First-principles data

Formula  Symmetry  Method  Formation energy [eV per atom]
Fr$_2$NbTe$_3$O$_{12}$  R$\bar{3}$m, rhombohedral  r2SCAN  -1.65
SrRhGa4  Cmcm  r2SCAN  -0.51
Cs$_2$Tl$_2$TeSe$_2$  C2/m, monoclinic  r2SCAN+rVV10  -0.80
CsLaW$_2$O$_8$  C2/c, monoclinic  r2SCAN  -2.76
BaMg$_2$Zn  R3m, rhombohedral  r2SCAN  -0.08
Ca$_5$MgCl$_{12}$  C2/m, monoclinic  r2SCAN+rVV10  -2.68
Pd$_4$AuAl  Cmmm, orthorhombic  r2SCAN  -0.42
Cs$_2$LiCuH$_4$  Fddd, orthorhombic  r2SCAN  -0.30